DFT results

Crystal; Case; Functional; Remark; Result
monoclinic (P21/c) ZrO2 with Sc on 12.5% of the cation sites and W on 6.25% of the cation sites; stress-free, one quasi-random Zr26Sc4W2O64 cell; r2SCAN+rVV10; -; "average Born effective charge of Sc 4.03 e; average Born effective charge of Zr 5.33 e; average Born effective charge of W 6.76 e; average Born effective charge of O -2.63 e"
Hf0.5Zr0.5O2:(Sc,P) in the polar Pca2₁ phase, on 6.25% and 6.25% of cation sites respectively; zero stress, one Hf14Zr14Sc2P2O64 special quasirandom structure (SQS); r2SCAN+rVV10; -; "average Born effective charge of Sc 4.02 e; average Born effective charge of Hf 5.21 e; average Born effective charge of Zr 5.31 e; average Born effective charge of P 4.30 e; average Born effective charge of O -2.56 e"
Sc,H-codoped monoclinic HfO2 (P21/c) with Sc on 6.25% of cation sites and H on 3.12% of anion sites; zero stress, one Hf30Sc2O62H2 special quasirandom structure (SQS); r2SCAN+rVV10; -; "average Born effective charge of Sc 3.87 e; average Born effective charge of Hf 5.10 e; average Born effective charge of O -2.56 e; average Born effective charge of H -0.90 e"
tetragonal P42/nmc Hf0.5Zr0.5O2 with Sc and V substituting 9.38% and 9.38% of the cations, respectively; zero stress, one Hf13Zr13Sc3V3O64 special quasirandom structure (SQS); r2SCAN+rVV10; the tetragonal cell is distorted, and is tetragonal only on average; "average Born effective charge of Sc 4.11 e; average Born effective charge of Hf 5.37 e; average Born effective charge of Zr 5.44 e; average Born effective charge of V 5.01 e; average Born effective charge of O -2.62 e"